DFT (LDA) predicts that ZnCu<sub>2</sub>SiSSe<sub>3</sub> [Cm, #8] has a heat of formation of -0.47 eV per atom.

DFT (LDA) gives PdNiCa<sub>2</sub> [Fm-3m, #225] a heat of formation of -0.29 eV per atom.

DFT (LDA) predicts that Sc3GaN [Pm-3m] has a heat of formation of -1.37 eV per atom.

rVV10 gives Pt<sub>3</sub>S<sub>5</sub>O [R3, #146] a heat of formation of -0.47 eV per atom.